Calculated properties

formula; symmetry; functional; remark; theoretical band gap [eV]
Zn2C3; C2/m; HSE06 hybrid DFT; doubtful; 1.5